Simulation summary

Compound	System	Theory	Remark	Thermochemical threshold energy at 0 K [eV]
reaction SiCl(NCO)(g) + e⁻ → SiCl(g) + NCO⁺(g) + 2e⁻	-	ωB97M-V//ωB97X-D3(BJ)	not checked against measurements	16.44
I-loss channel forming GeCl⁻ in DEA to gaseous GeClI	-	CCSD(T)//ωB97X-D3(BJ)	not checked against measurements	1.39
gas-phase dissociative ionization e⁻ + AlMe(SiMe3) → AlMe⁺ + SiMe3 + 2 e⁻	-	B2GP-PLYP-D3(BJ)//ωB97X-D3(BJ)	not checked against measurements	9.10
reaction HfF3(NH2)(g) + e⁻ → HfF3(g) + NH2⁺(g) + 2e⁻	-	B2GP-PLYP-D3(BJ)//ωB97X-D3(BJ)	not checked against measurements	15.71
gas-phase dissociative electron attachment e⁻ + InMe(CF3) → InMe + CF3⁻	-	r2SCAN-D4//ωB97X-D3(BJ)	not checked against measurements	-0.32
gas-phase dissociative ionization e⁻ + Ga(vinyl)3 → Ga(vinyl)2 + C2H3⁺ + 2 e⁻	-	B2GP-PLYP-D3(BJ)//ωB97X-D3(BJ)	not checked against measurements	12.24
the gas-phase dissociative electron attachment e⁻ + Ru(CO)3(N2) → Ru(CO)2(N2)⁻ + CO	-	PBE0-D3(BJ)//ωB97X-D3(BJ)	not checked against measurements	0.22
dissociative electron attachment to gas-phase WHCl3 yielding Cl⁻ and WHCl2	-	CCSD(T)//ωB97X-D3(BJ)	not checked against measurements	0.70
reaction TeH(SiH3)(g) + e⁻ → TeH(g) + SiH3⁺(g) + 2e⁻	-	r2SCAN-D4//ωB97X-D3(BJ)	not checked against measurements	10.86
the gas-phase dissociative ionization e⁻ + InHF → InH + F⁺ + 2 e⁻	-	PBE0-D3(BJ)//ωB97X-D3(BJ)	not checked against measurements	20.99
gas-phase dissociative ionization e⁻ + GaCpMe2 → GaCpMe⁺ + CH3 + 2 e⁻	-	B2GP-PLYP-D3(BJ)//ωB97X-D3(BJ)	not checked against measurements	8.44
gas-phase dissociative ionization e⁻ + YCl2(NEtMe) → YCl(NEtMe)⁺ (rearranged) + Cl + 2 e⁻	-	r2SCAN-D4//ωB97X-D3(BJ)	not checked against measurements	10.88
gas-phase dissociative electron attachment e⁻ + SnMe3(CH2Ph) → SnMe3 + CH2Ph⁻	-	ωB97M-V//ωB97X-D3(BJ)	not checked against measurements	1.68
the gas-phase dissociative electron attachment e⁻ + CrOF4 → CrOF3⁻ + F	-	ωB97M-V//ωB97X-D3(BJ)	not checked against measurements; far from the other functionals	-2.71
gas-phase dissociative ionization e⁻ + InCl2(OPh) → InCl(OPh) + Cl⁺ + 2 e⁻	-	PBE0-D3(BJ)//ωB97X-D3(BJ)	not checked against measurements	16.53
H-loss channel forming IrO2⁻ in DEA to gaseous IrO2H	-	ωB97M-V//ωB97X-D3(BJ)	not checked against measurements	-0.10
polar dissociation of an isolated TeF6 molecule to TeF5⁺ and F⁻ by electron impact	-	ωB97M-V//ωB97X-D3(BJ)	not checked against measurements	11.59
gas-phase dissociative ionization e⁻ + GaH(NMe3) → GaH⁺ + NMe3 + 2 e⁻	-	ωB97M-V//ωB97X-D3(BJ)	not checked against measurements	9.02
gas-phase DEA channel AsH2(SiH3) + e⁻ → AsH2 + SiH3⁻	-	PBE0-D3(BJ)//ωB97X-D3(BJ)	not checked against measurements	1.41
dissociative ionization of gas-phase GeH2Cl by electron impact to give GeHCl⁺ + H + 2e⁻	-	ωB97M-V//ωB97X-D3(BJ)	not checked against measurements	11.21
polar dissociation of an isolated POF3 molecule to PF3⁺ and O⁻ by electron impact	-	CCSD(T)//ωB97X-D3(BJ)	not checked against measurements	15.53
the gas-phase ion-pair formation e⁻ + P(OH)3 → P(OH)2⁺ + OH⁻ + e⁻	-	PBE0-D3(BJ)//ωB97X-D3(BJ)	not checked against measurements	10.00
gas-phase dissociative ionization e⁻ + aniline → Ph + NH2⁺ + 2 e⁻	-	B2GP-PLYP-D3(BJ)//ωB97X-D3(BJ)	this method's mean absolute error is over its lab check's limit	15.49
H⁺ fragment ion production via e⁻ + TaO2H → TaO2 + H⁺ + 2e⁻ in the gas phase	-	ωB97M-V//ωB97X-D3(BJ)	not checked against measurements	16.54
the gas-phase ion-pair formation e⁻ + Rh(iPr-amd)(CO) → Rh(CO)⁻ + iPr-amd⁺ (rearranged) + e⁻	iPr-amd: N,N'-diisopropylacetamidinato	B2GP-PLYP-D3(BJ)//ωB97X-D3(BJ)	not checked against measurements	7.31
gas-phase dissociative electron attachment e⁻ + RuCpCl(CO)2 → RuCpCl(CO)⁻ + CO	-	ωB97M-V//ωB97X-D3(BJ)	not checked against measurements	-0.31
gas-phase dissociative ionization e⁻ + Nb(NMe2)4 → Nb(NMe2)3 + NMe2⁺ + 2 e⁻	-	r2SCAN-D4//ωB97X-D3(BJ)	not checked against measurements; a ground state's spin is unsure; the ion is taken intact, though it has a lower isomer	11.94
the gas-phase dissociative electron attachment e⁻ + SbOCl → SbCl + O⁻	-	B2GP-PLYP-D3(BJ)//ωB97X-D3(BJ)	not checked against measurements	3.15
the gas-phase dissociative electron attachment e⁻ + PH2(SiMe3) → PH(SiMe3)⁻ + H	-	PBE0-D3(BJ)//ωB97X-D3(BJ)	not checked against measurements	1.79
dissociative ionization of gas-phase C2H5I by electron impact to give C2H5⁺ + I + 2e⁻	parent molecule: iodoethane	PBE0-D3(BJ)//ωB97X-D3(BJ)	-	10.49
the gas-phase dissociative ionization e⁻ + Si(NMe2)(OMe) → Si(NMe2) + OCH3⁺ (rearranged) + 2 e⁻	-	ωB97M-V//ωB97X-D3(BJ)	not checked against measurements	11.78
gas-phase ion-pair formation e⁻ + SeMe(NHMe) → SeMe⁻ + NHMe⁺ (rearranged) + e⁻	-	PBE0-D3(BJ)//ωB97X-D3(BJ)	not checked against measurements	6.62